We ran PBEsol on Ce2Co2PbGeH2 in P4mm and found that its volume is 15.4 Å3/atom.

When monoclinic Al1 Pd2 Sn1 in No. 14 (-0.8% strain applied along the [001] axis) is calculated with r²SCAN+D3(BJ)-ATM, the volume is 17.1 Å3/atom.

We ran vdW-DF2 on AlO in Imm2 (-1% biaxial strain in the (010) plane) and found that its volume is 15.4 Å3/atom.

We ran GW (G0W0 from PBE) on rhombohedral Al2 In1 La1 O6 in No. 155 and found that its calculated lowest direct bandgap is 3.450 eV.

We ran PBEsol+DMFT on orthorhombic Bi1 Co1 La4 Sb1 in No. 38 (+3% strain applied along the [100] axis) and found that its largest paramagnetic-state d-shell local moment at long times is 0.080 μ_B, its highest instantaneous on-site magnetic moment of the d electrons is 1.392 μ_B and its quasiparticle mass renormalisation is 1.034.

When XeCl2 in I4/mmm is calculated with SevenNet-0+D3(BJ) (machine-learned potential) (remark: doubtful: it relaxed to a cell whose proportions differ from the given one's by over 8%), the minimum optical phonon frequency ω_min at the Γ point (imaginary modes negative) is 66.84 cm-1.

When tetragonal Co1 In2 Ni9 in No. 123 is calculated with PBEsol+DMFT, the calculated band gap is 0.00 eV.

We ran LDA on tetragonal Al4 Fe1 Mn3 in No. 123 and found that its magnetization M is 0.74 Bohr magnetons per atom.